Calculated properties

hexagonal W₃MoSe₈ [P6̄m2, no. 187], biaxial ε_∥ = +1%, (0001) plane; GFN1-xTB (tight binding); theoretical band gap: 0.94 eV